Nb2Ru intermetallic (space group P-3m1) (external pressure of 6 GPa) was studied in HISS, where its theoretical bandgap energy equals 0.00 eV. Within r²SCAN, YCO3F (space group P-62m) is found to have a maximum phonon frequency at Γ (simulation cell) of 1500 cm-1. Within SevenNet-0+D3(BJ) (machine-learned potential), Rb2Ca2AsSb (space group P4mm) is found to have a volume per atom of 36.8 A^3/atom. Within LAK, Cd2SnSSe2 (space group P3m1) (remark: doubtful: it includes the strain energy of another functional's geometry) is found to have an E_form of -0.60 eV per atom. Mg5ZnO6 (space group P4/mmm) was studied in r2SCAN0, where its theoretical smallest valence-to-conduction band gap at the same k-point equals 6.777 eV. SrAgIn intermetallic (space group Imm2) (under biaxial strain of -1.5% in the (001) plane) was studied in GGA-PBEsol (remark: without LO-TO splitting), where its highest optical phonon frequency at Γ equals 142 cm-1. Experiment gives unstrained In2Ge2O7 (C2/m) a band gap of 4.43 eV. thortveitite-type indium germanate (+2.4% [100]/[010] shear strain) was studied in DD-RSH-CAM, where its theoretical bandgap energy equals 5.64 eV. lanthanum cadmium copper silicide (La2CdCuSi2) (space group P-6m2) was studied in vdW-DF3-opt2, where its volume per atom equals 22.9 A^3/atom. cadmium indium nitride (Cd2InN) (space group R-3m) (keeping the Mg2InN lattice) was studied in r²SCAN (remark: doubtful), where its c-axis unscreened plasma energy equals 3.382 eV and its ρ0λ along c equals 28.83 10⁻¹⁶ Ω m². Ba2CuZn intermetallic (space group R3m) was studied in r²SCAN, where its phonon contribution to the basal-plane electrical resistivity at 300 K equals 43.17 μΩ·cm, its c-axis resistivity due to electron-phonon scattering at 300 K equals 54.30 μΩ·cm, its electron-phonon mass enhancement parameter λ equals 0.491 and its mean free path of electrons at 300 K equals 4.855 nm. Within WC, strontium palladium aluminum germanide (Sr3PdAl3Ge2) (space group P-62m) (remark: doubtful) is found to have a density of electronic states g(E) within roughly 0.2 eV on either side of the Fermi level of 0.427 states/eV per atom. RuCuAl2 intermetallic (space group Fm-3m) was studied in MS-B86bl, where its E_form equals -0.48 eV per atom. LiTiRhPb (space group F-43m) (-0.5% uniaxial strain along [001]) was studied in MS-B86bl, where its theoretical smallest valence-to-conduction band gap at the same k-point equals 1.478 eV. Within GGA-PBEsol, ZnCd2S2Te (space group Cm) is found to have an energy relative to the composition-weighted average of Zn3S2Te and Cd3S2Te in their Imm2 forms of 12.12 meV/atom. When BeS (F-43m) is measured, the cohesive energy is 824 kJ/mol (heats of formation). zinc-blende BeS (space group F-43m) was studied in AFQMC, where its energy of cohesion equals 4.574 eV per atom. MoTa2W3 intermetallic (space group P4/mmm) was studied in PET-MAD-S 1.6 (machine-learned potential), where its C44 equals 81.31 GPa, its Poisson's ratio (Hill) equals 0.323, its polycrystalline longitudinal sound velocity equals 4.210 km/s, its shear sound speed (polycrystalline) equals 2.152 km/s and its θD^el equals 282.1 K.